Simulation summary

Compound; Symmetry; Case; Method; Remark; Result; lab value
YSc₅AlN₇; Cm, #8; P_N (site 2 of 7), 1 of 14 replaced; DD-r2SCANH; -; "calculated largest gap near E_F 1.188 eV; calculated energy gap between occupied and unoccupied states 1.188 eV"; -
Mg₄FePt₅Pd₄; Cc, #9; far configuration; PBEsol+DMFT; -; "highest long-lived on-site d-electron moment in the paramagnetic (PM) phase 2.768 Bohr magnetons; largest unscreened (instantaneous) d-shell local moment 2.896 Bohr magnetons"; -
Be₆CdHgS₈; F-43m, #216; -; PET-MAD-S 1.6 (machine-learned potential); -; bulk modulus B_0 85 GPa; -
NbO-type MoN; -; -; DFT (r2SCAN); -; mean density of states in a window of roughly ±0.4 eV centred on E_F 0.335 states/eV per atom; -
damiaoite (PtIn₂); -; Fe_In, 1 of 16 replaced; DFT-PBEsol; doubtful; total magnetic moment per cell 2.632 Bohr magnetons; -
CuAl₂O₄; I4₁/amd, #141; -; WC; -; "mean density of states in a window of roughly ±0.4 eV centred on E_F 0.489 states/eV per atom; spin polarization near E_F -66.60 %; maximum site-projected spin moment 0.612 Bohr magnetons"; -
(110)-oriented MnAu₂Zn surface; Fm-3m, #225; 8.9 Å slab; hybrid DFT (HSE06); -; calculated electronic band gap 0.00 eV; -
In3Al2P2As3; Imm2; neutral As vacancy (next to 2 Al and 2 In), 30-atom cell; DFT (r2SCAN); -; "mean radial displacement of the defect's first coordination shell (positive outward) -0.171 Å; maximum host-atom displacement Δr_max 0.954 Å"; -
Mg₄LaCu; P-62m, #189; Ag_Mg (next to 2 Cu, 2 La and 8 Mg), 1 of 24 replaced; DFT (LDA); -; mean density of states in a window of roughly ±0.4 eV centred on E_F 0.621 states/eV per atom; -
(100)-oriented Zr₂IrPtSi₂ surface; Pmn2₁, #31; 7.8 Å slab; DFT-PBEsol; -; work function Φ 4.48 eV; -
RuO₂; P4₂/mnm, #136; Cd_Ru, 12.5% Cd doping; hybrid DFT (HSE06); doubtful: the average over energy may be far from the value at the Fermi level itself, and can even change the other way; mean density of states in a window of roughly ±0.4 eV centred on E_F 0.296 states/eV per atom; -
(100)-oriented Pb₂SnS₃ surface; Imm2, #44; 8.3 Å slab; DFT-PBEsol; -; calculated E_g (direct) 0.978 eV; -
AlB2-type ZrB₂; -; Ag_Zr, 1 of 8 replaced; SOGGA; -; mean density of states in a window of roughly ±0.4 eV centred on E_F 0.162 states/eV per atom; -
HfPt₂S₂Se₄; C2/m, #12; sheet, 2 monolayers; rev-vdW-DF2; -; electron affinity 4.70 eV; -
cubic perovskite RbMgCl₃; -; Pb_Mg, 1 of 7 replaced; hybrid DFT (HSE06); doubtful: it includes the strain energy of another functional's geometry; ΔE_sub 2.73 eV; -
CrV2MoN4; P3m1; -; DFT-PBEsol; -; bulk modulus B_0 368 GPa; -
SrIn₂O₄; P2₁/m, #11; -; GW (G₀W₀@HSE06); -; calculated electronic band gap 4.10 eV; SrIn2O4 (tunnel structure, Pnma): band gap = 3.6 eV
Co3Ni; P63/mmc; (10-10) surface, 8.5 Å film; DFT (LDA); -; total magnetic moment per atom 1.40 Bohr magnetons per atom; -
Nb₂MoRu; Fm-3m, #225; Pb_Mo, 1 of 8 replaced; r2SCAN+rVV10; -; mean density of states in a window of roughly ±0.4 eV centred on E_F 0.568 states/eV per atom; -
scrutinyite-type SnO₂; -; Ag_Sn, 1 of 8 replaced; hybrid DFT (HSE06); -; "unit cell dimension a 4.701 Å; cell length b 5.699 Å; lattice parameter c 5.271 Å; avg. dopant–NN distance (6 neighbors) 2.068 Å; volume change per atom -0.267 %"; -
(11-20)-oriented SrTiF₆ surface; R-3m, #166; 7.2 Å slab; DFT (r2SCAN); -; electron affinity 4.63 eV; -
VB₂F₈; C2/m, #12; O_F (site 3 of 3), 12.5% O doping; HSE06+D3(BJ); doubtful; calculated largest gap near E_F 3.799 eV; -
SrRuGa; -; (101) film, around 8 Å in thickness, indices relative to the ordered structure's axes; DFT-PBEsol; -; "unit cell dimension a 4.544 Å; cell length b 8.110 Å; average nearest-neighbor distance 2.602 Å; geometric thickness (center to center of the outermost atoms) 6.619 Å"; -
NaCd4As3; R-3m; (11-20) surface, 11.1 Å film; DFT (r2SCAN); -; electron affinity 4.53 eV; -
MnAgIn2Se4; I-42m; neutral Ag-on-In antisite, 32-atom cell; hybrid DFT (HSE06); -; "total magnetic moment per cell 18.75 Bohr magnetons; maximum site-projected spin moment 4.498 Bohr magnetons"; -
Ca₂MnO₄; -; (010) film, roughly 14 angstroms thick, using the ordered phase's crystallographic axes, outermost calcium atoms replaced by magnesium; DFT (LDA); -; ionisation energy 5.92 eV; -
FeAl₂Cd₄; C2/m, #12; -; mBEEF; -; "R at 589 nm 68.62 %; real refractive index (589 nm) 3.281; k at 589 nm 4.848; real refractive index (193 nm) 0.396; k at 193 nm 1.899"; -
Ti5Mo; P-1; neutral Mo vacancy, 36-atom cell; hybrid DFT (HSE06); -; mean density of states in a window of roughly ±0.4 eV centred on E_F 0.813 states/eV per atom; -
LiLuNiGe; F-43m, #216; -; DFT-PBEsol; -; "m_h* (harmonic average over directions) 0.297 mₑ; Hill shear modulus 60.86 GPa; Young's modulus (Voigt–Reuss–Hill average) 153.1 GPa; elastic constant C11 172.1 GPa; elastic constant C12 72.15 GPa"; -
CaTi₂O₄; Cmcm, #63; Ba_Ca, 16.7% Ba doping; DFT-PBEsol; -; mean density of states in a window of roughly ±0.4 eV centred on E_F 0.413 states/eV per atom; -
Hf₃ZrO; P1, #1; P_O (next to 5 Hf and 1 Zr), 1 of 6 replaced; DFT (r2SCAN); doubtful; ΔE_sub 4.35 eV; -
VWRu6; P-6m2; neutral W-on-Ru antisite (site 2 of 2), 24-atom cell, from the pure elements; r2SCAN+SOC; -; formation enthalpy 0.13 eV; -